## Ca2Zr3O8 in C2/m, (100) surface
the study of adsorption in HSE06 (starting from r2SCAN's structures) results
F adsorption energy (HSE06): 1.96 eV

## Sc3Ga4Al7 in P4/mmm
r²SCAN results
theoretical band gap E$_g$: 0.00 eV